| Compound | Symmetry | System | Method | Remark | Result |
|---|---|---|---|---|---|
| SnNi₂Zr₂ | No. 127 | crystal structure from r2SCAN | r2SCAN | - | product ρλ of resistivity and mean free path (constant mean free path, along a) 36.1 ×10⁻¹⁶ Ω m²; product ρλ of resistivity and mean free path (constant mean free path, along c) 8.04 ×10⁻¹⁶ Ω m²; product ρλ of resistivity and mean free path (constant mean free path, from the conductivity's mean over directions) 16.7 ×10⁻¹⁶ Ω m² |
| dissociative attachment of a free electron to RhI₃ (gas phase, products RhI₂⁻ and I) | - | - | PBE0-D3(BJ)//ωB97X-D3(BJ) | not checked against measurements; includes a large, rough spin-orbit shift; a ground state's spin is unsure | thermochemical threshold energy at 0 K -1.85 eV |
| α-cristobalite SiO2(101) with 4.9 single silanols per nm² | - | surface O atom (bonded to H and Si, and to Al of the adsorbate; 0.1 Å above the adsorbate-free surface's top heavy atom) beside intact adsorbed AlCl, coverage 0.61 per nm² | HSE06 ΔSCF on r2SCAN+rVV10 geometries | its lab check passed, but had no case like this; at best metastable, as a reacted form is lower | core-level O 1s binding energy (from the vacuum level of the adsorbate-free surface, calibrated to one measured line) 539.30 eV; core-level O 1s binding-energy shift (relative to the substrate's own line) 1.35 eV |
| amorphous InGaZnO₄ with a low mass density of 5.24 g cm⁻³ | - | Ga atom (bonded to 4 O; 3.65 Å from the defect) at an O vacancy holding two H (charge 0; as two H on metals; the missing O was bonded to 2 Ga and 1 Zn; nearest metals Ga at 1.7 Å, Ga at 1.9 Å, Zn at 3.4 Å, In at 3.9 Å and Ga at 4.1 Å) | LAK on r2SCAN geometries | such values missed their lab check; a learned potential made the glass | quadrupole coupling C_Q of ⁷¹Ga -10.4 MHz |
| interstitial O at the (8 9̄ 1 12)/(3 2 5̄ 1̄8) asymmetric grain boundary (64°) of hcp Ru | - | MLFF-screened site, rank 64 out of 159 counting from the most stable, areal solute concentration 0.8 atoms/nm² | r2SCAN + Landauer transport | this method missed its lab check on pure metals' clean boundaries | specific resistance added to the clean boundary's -0.005 fΩ m²; specific resistance 0.687 fΩ m²; mean electron reflection probability (incident from the (8 -9 1 12) grain) 53.3 %; mean electron reflection probability (incident from the (3 2 -5 -18) grain) 55.2 %; Landauer conductance per area 0.7900 ×10¹⁵ S/m² |
| Ti | No. 194 | randomly located nitrogen interstitial defects (N_i), N_defects/N_sites = 3.1/100, static ions, directional average | r2SCAN + Kubo-Greenwood on PBEsol geometries | not checked against measurements; the extrapolation to zero broadening is over 20% unsure | residual resistivity 33.1 μΩ cm; residual resistivity per defect concentration 11 μΩ cm per % of sites |
| H-containing amorphous SiBCN (8 at.% H, simulated as Si₂₈B₂₄N₅₄C₈H₁₀) | - | reaction Si-C + H2O → Si-OH + H-C of one molecule with one Si-C bond, at one 1.97 Å bond picked for a low product, with the attacked Si bonded to 3 N and 1 C, and the leaving C to 4 Si at angles of 94°, 115° and 116° to the bond | r2SCAN on r2SCAN+rVV10 geometries | the same calculation in r2SCAN+rVV10 missed its lab check on reaction energies; the glass is a bond-switching model; other bonds change too; this glass's gap and easiest reactions may be those of defects; the molecule splits at another bond first | reaction energy (from the free gas and the empty glass, negative if favourable) -1.38 eV |
| bare W(110) | - | reaction [C2H5O]* + HfCl4 → Cl* + [C2H5O]HfCl3 at a full inhibitor layer of ethanol (bound by EtOH → C2H5O* + ½ H2; 6.7 per nm²), less one molecule per cell,, 1.48 nm² cell | optB88-vdW//r2SCAN+rVV10 | not checked against measurements; the reference layer relaxed to a lower form | reaction energy (from the separated reactants to the adsorbed products) -0.95 eV |
| Al₂O₃/SiO₂ bilayer on (001) silicon | - | O atom (bonded to 2 Si at 1.61 to 1.65 Å with an angle of 138°; 3.4 Å from the defect's centre; 0.8 Å into the amorphous SiO2 from the Si/SiO2 interface at the channel's lower face) at a Si dangling bond (backed by three Si) (charge 0; spin moment 1 μB; 0.7 Å into the Si from the Si/SiO2 interface at the channel's lower face) in a stack | HSE06 | one small model of the interface | intrinsic-atomic-orbital (IAO) charge of O (ground state) -0.89 e |
| the Σ9 (771)/(-5-57)[1-10] asymmetric tilt grain boundary in fcc Rh | - | - | PBEsol | not checked against measurements | work of separation 4.12 J/m² |
| zinc blende InSb | No. 216 | Mg interstitial defect (Mgᵢ), chemical potentials referenced to the elemental phases | HSE06 | an unsure finite-size correction; a lower state may be missing; not checked against measurements | formation energy with Fermi level in mid gap 0.15 eV; most stable charge with Fermi level in mid gap 2 e; formation energy with Fermi level at valence band top (charge +2) -0.21 eV |
| Au_3/θ-TaN(0001):NH (1 ML, on the next N sites) | - | prior to any reaction with the substrate | RPBE | the same calculation in r2SCAN+rVV10 missed its lab check; an idealized termination | energy of the heaped or upright form less the flat-lying form 0.80 eV |
| gas-phase reaction SiMe2(OMe)2 → SiMe2(OMe) + OMe | - | - | CCSD(T)//PBE0-D3(BJ) | not checked against measurements | bond dissociation enthalpy at 298 K 510.4 kJ/mol |
| wurtzite GaN | P63mc | interstitial Fe, charge +2, spin 2, about Cs symmetry | DD-PBE0 on HSE06 geometries | - | net spin on all the Fe atoms 3.36 electrons; net spin on all the Ga atoms 0.06 electrons; net spin on all the N atoms 0.58 electrons |
| Ta-terminated rock-salt TaN(111) / C54 TiSi2(001) junction | - | order: bottom to top, matched surface cells: 7:3, maximum strain: 0.3%, rotation of close-packed rows from the preceding crystal's: 18°, axis convention: a < b < c | PBEsol + Landauer transport | the same calculation in r2SCAN missed its lab check on sharp joins of pure metals; an idealized interface | specific resistance 2.32 fΩ m²; mean electron reflection probability (incident from the lower TaN) 83.3 %; mean electron reflection probability (incident from the upper TiSi2) 47.8 %; Landauer conductance per area 0.2819 ×10¹⁵ S/m² |
| cubic BN | - | Cu incorporated on the B sublattice, charge -2, no free-carrier scattering | r2SCAN + T-matrix and Boltzmann transport | this method missed its lab check on dopants that give free carriers; the defect's scattering is probably a little low | lattice thermal conductivity at 300 K (1e17 defects/cm³) 810 W/(m K); lattice thermal conductivity at 300 K (1e18 defects/cm³) 783 W/(m K); lattice thermal conductivity at 300 K (1e19 defects/cm³) 656 W/(m K); lattice thermal conductivity at 300 K (1e20 defects/cm³) 334 W/(m K); lattice thermal conductivity at 300 K (1e21 defects/cm³) 102 W/(m K) |
| a-InGaZnO (In:Ga:Zn = 1:1:4) | - | O atom (bonded to 2 In and 1 Zn; to 2 In and 2 Zn without the defect; 2.13 Å from the defect) at an O vacancy (charge +2; the missing O was bonded to 1 In and 3 Zn; nearest metals In at 1.6 Å, Zn at 2.5 Å, Zn at 2.5 Å, Zn at 2.7 Å and Ga at 3.0 Å) | LAK on r2SCAN geometries | such values missed their lab check; a learned potential made the glass; the sign means little, as η is near 1 | quadrupole coupling C_Q of ¹⁷O 6.14 MHz |
| Lu-doped tetragonal (P42/nmc) Hf₀.₅Zr₀.₅O₂ with Lu on 6.25% of cation sites and compensating vacancies on 1.56% of O sites | - | epitaxially strained to the (001) plane of the polar phase at +2% biaxial strain, in its own lowest-energy orientation, single Hf₁₅Zr₁₅Lu₂O₆₃ SQS | r2SCAN+rVV10 | not checked against measurements; the tetragonal cell is distorted, and is tetragonal only on average | shortest edge of the pseudocubic cell 5.147 Å; middle edge of the pseudocubic cell 5.152 Å; longest edge of the pseudocubic cell 5.360 Å |
| amorphous Si3N4 with 4.3 NH2 and 4.3 NH per nm² | - | 2,2,6,6-tetramethyl-3,5-heptanedione (enol) adsorbed, 2.33 nm² cell, gas at 10 Pa | transition-state theory on ωB97M-V//r2SCAN+rVV10 | not checked against measurements; one patch of a glass that a learned potential made; the slab has a lower form | log10 of the equilibrium fractional coverage by the intact molecule, ignoring reactions (250 °C) -5.5 |
| amorphous Ga-Zn oxide (Ga:Zn = 1:5) | - | Ga atom (neighbours O at 1.80, 1.81 and 1.87 Å; nearest metal Ga at 2.67 Å; 1.4 Å from the defect) at an O vacancy (charge +1; the missing O was bonded to 2 Ga and 1 Zn; nearest metals Ga at 1.4 Å, Ga at 1.7 Å, Zn at 2.6 Å, Zn at 3.1 Å and Zn at 3.2 Å) | HSE06 on r2SCAN geometries | not checked against measurements; a learned potential made the glass; the structure isn't a minimum in HSE06; this method's Ga and In couplings were 30 to 70% too small in two measured radicals; the isotropic part lacks core polarization; this form is never the stable one in HSE06 | isotropic ⁶⁹Ga hyperfine coupling 657 MHz; principal ⁶⁹Ga hyperfine value (smallest in size) 593 MHz; principal ⁶⁹Ga hyperfine value (middle in size) 597 MHz; principal ⁶⁹Ga hyperfine value (largest in size) 780 MHz |
| a-Al₂O₃ with an OH site density of 7.2 sites/nm² | - | reaction O-H* + AlMe2(OiPr) → O-AlMe2* + iPrOH (AlMe2(OiPr) = isopropoxodimethylaluminium) at a full inhibitor layer of (dimethylamino)trimethylsilane (bound by SiMe3(NMe2) + H* → SiC3H9* + C2H7N; 2.7 per nm²), 1.11 nm² periodic slab, gas held at 10 Pa | transition-state theory on ωB97M-V//r2SCAN+rVV10 | not checked against measurements; from a constrained structure, not a true saddle; one patch of a glass that a learned potential made; the slab has a lower form; the top may be a constrained point on the way into the layer; with estimated vibrations | log10 of the net rate per site in s⁻¹, ignoring competing reactions (150 °C) -0.7; log10 of the net rate per site in s⁻¹, ignoring competing reactions (250 °C) -1.7; log10 of the net rate per site in s⁻¹, ignoring competing reactions (350 °C) -2.4 |
| gas-phase reaction ZnMe(NHEt) → ZnHMe + HN=CHMe | - | - | PBE0-D3(BJ) | - | magnitude of the transition state's imaginary frequency 642 cm-1; C-H distance in the transition state (breaking bond) 1.680 Å; Zn-N distance in the transition state (breaking bond) 2.049 Å; Zn-H distance in the transition state (forming bond) 1.673 Å |
| pristine (001) facet of C54-type TiSi₂ | - | C atom (bonded to 3 H and C; 3.4 Å above the adsorbate-free surface's top heavy atom) of intact adsorbed AlEt3, surface coverage 0.64 nm⁻² | r2SCAN ΔSCF on r2SCAN+rVV10 geometries | its lab check passed, but had no case like this; the thin slab distorts; the surface is metastable, as it has a lower form | core-level C 1s binding energy (from the Fermi level, calibrated to one measured line) 285.08 eV |
| gas-phase ion-pair formation e⁻ + nOctSH → CH3CH2CH2CH2CH2CH2CH2CH2⁺ (rearranged) + SH⁻ + e⁻ | - | parent molecule: 1-octanethiol | PBE0-D3(BJ)//ωB97X-D3(BJ) | not checked against measurements | thermochemical threshold energy at 0 K 7.68 eV |